DFT results

Task: estimate the r2SCAN+rVV10 result for a top Zr atom (originally bonded to 6 F; already out on the surface, 6.4 Å from its lattice site) carrying 4 OH (the surface has 4 F fewer) on fluorinated monoclinic ZrO2(-111) surface at a F coverage of 18.0 nm⁻² (rebuilt surface geometry, in-plane cell area 1.33 nm²) (remark: a state may be metastable; the surface has many rebuilt forms, and lower ones may exist; the surface is metastable, as it has a lower form).
Answer: QTAIM charge of the Zr atom 2.74 e, summed ligand Bader charge -2.60 e, displacement of the Zr atom away from the surface -0.78 Å, shortest Zr-surface bond distance, d_min 2.35 Å and number of remaining Zr–surface bonds 1